the reaction N2H4* → 2 NH2* on Mo(110) precovered with 7.1 F per nm², 1.12 nm² cell by harmonic transition-state theory on r²SCAN+rVV10//rev-vdW-DF2 (remark: the same calculation in rev-vdW-DF2 missed its lab check on clean surfaces' barriers; the layer rearranges into a higher form than its reference, and a lower one may exist; any barrier to entering the layer is left out) => log10 of the reactive sticking coefficient at 300 °C, neglecting site blocking by the layer 0.0
reaction Ru(EtCp)(dmpd)* → Ru(EtCp)* + dmpd* on Ru(0001) precovered with 10.1 H per nm², 1.59 nm² cell, dmpd: 2,4-dimethylpentadienyl by harmonic transition-state theory on r²SCAN+rVV10//rev-vdW-DF2 (remark: the same calculation in rev-vdW-DF2 missed its lab check on clean surfaces' barriers; the search may have missed a lower arrangement of the layer; any barrier to entering the layer is left out; only an estimate, as no saddle converged; may be too fast, as any rise to the separated fragments isn't counted; further bonds break past the saddle) => log10 of the reactive sticking coefficient at 300 °C, neglecting site blocking by the layer 0.0